Calculated properties

DFT-HSE06 run on cubic BAs (F-43m), Be on B's site (remark: not checked against measurements) finished: highest stable charge = 0.00 e, lowest stable charge = -1 e
r2SCAN+rVV10 with HSE06 band edges run on 2H-MoS2, Li dopant on a Mo site (Li_Mo) (remark: a further charge may be stable) finished: highest stable charge = 0.00 e
DD-RSH-CAM run on 2H-WS2 (P63/mmc), Ti at an interstitial site (Ti_i) (remark: a lower state may be missing; a further charge may be stable; this method missed its lab check) finished: highest stable charge = 2 e, lowest stable charge = 0.00 e
DFT-HSE06 run on zincite (ZnO), Pb dopant on a Zn site (Pb_Zn) (remark: a further charge may be stable) finished: highest stable charge = 2 e, lowest stable charge = 0.00 e
DFT-HSE06 run on TiZrPb2O6 (R3m), Zn at an interstitial site (Zn_i) (remark: a lower state may be missing; a further charge may be stable; this method missed its lab check) finished: highest stable charge = 2 e, lowest stable charge = 0.00 e
DFT-HSE06 run on wurtzite GaN (P63mc), Si dopant on a Ga site (Si_Ga) (remark: a further charge may be stable; this method missed its lab check) finished: highest stable charge = 1 e, lowest stable charge = 0.00 e
DFT-HSE06 run on B-Ta2O5 (C2/c), In dopant on a Ta site (In_Ta) (remark: a further charge may be stable) finished: highest stable charge = 0.00 e, lowest stable charge = -2 e
r2SCAN with HSE06 band edges run on InAl7N8 (Cm), Au on Al's site, an ordered alloy, on the 4b site with 4 N neighbours at a mean 1.90 Å (remark: a charge may not be stable) finished: highest stable charge = 2 e